Ba2CrNbO6 (Fm-3m, No. 225) by PBEsol (remark: not the ground state) => mean electron effective mass 0.56 m_e
KAuH2 (Immm) by r2SCAN => mean electron effective mass 0.36 m_e